Crystal & Space group & System & Functional & Remark & Result \\
\hline
trimolybdenum silicide (Mo$_3$Si) & Pm$\bar{3}$n, No. 223 & B$_{\mathrm{i}}$, other low-energy B position, 5 Mo + 2 Si coordination, distance to nearest ideal Mo site 1.51 Å & PBEsol on rescaled r2SCAN geometries & not checked against measurements & energy relative to the most stable r2SCAN site (B with 1 Si and 4 Mo neighbors) excluding zero-point energy 0.03 eV \\
titanium disilicide (TiSi$_2$) & Cmcm, No. 63 & Ar$_{\mathrm{i}}$, another low-energy configuration, substitutional Ar on the Si sublattice with the ejected Si left off-lattice, Ar with 2 Ti and 7 Si neighbors and 0.69 Å from the closest Si site of the perfect crystal & r2SCAN+rVV10 on rescaled r2SCAN geometries & not checked against measurements; the lowest interstitial has a host atom off its site, which may take a high barrier to reach; the small cell strains the interstitial, raising its energy & ΔE without ZPE vs. the lowest-energy r2SCAN site (Ar next to 2 Ti and 7 Si, host Si off-lattice) 0.10 eV \\
niobium subnitride (Nb$_2$N) & P$\bar{3}$1m, No. 162 & C$_{\mathrm{i}}$, another low-energy site, C takes the site of one N and kicks it out, C with 6 Nb neighbors and 0.03 Å from the nearest ideal N site, host N off-lattice & PBEsol on rescaled r2SCAN geometries & not checked against measurements; the lowest interstitial has a host atom off its site, which may take a high barrier to reach & energy relative to r2SCAN's most stable site (C next to 6 Nb, host N displaced off the lattice sites), without zero-point energy 0.07 eV \\